Simulation summary

Task: estimate the harmonic transition-state theory on r2SCAN+rVV10//rev-vdW-DF2 result for the reaction Al(N(CH3)2)3Cl* → Al(N(CH3)2)2Cl* + N(CH3)2* on Al-terminated θ-CuAl2(001) (remark: the same calculation in rev-vdW-DF2 missed its lab check on barriers).
Answer: log10 kf(200 °C) in s⁻¹ 6.5, log10 kf(300 °C) in s⁻¹ 7.5, log10 kf(400 °C) in s⁻¹ 8.3 and base-10 logarithm of the per-site reverse rate constant in s⁻¹ at 300 °C and unit coverages 3.7